DFT results

r2SCAN meta-GGA run on ordered In₁.₇₅Ga₀.₂₅O₃ (C2/c) finished: calculated energy gap = 1.7 eV
r2SCAN+rVV10 run on TlSe-type In₀.₅Ga₀.₅Te finished: N(E_F) with SOC = 0.05 per eV per atom